First-principles data

hexagonal Zr6MoTe2 (P-62m) / r2SCAN+rVV10 / volume: 21.9 Å³/atom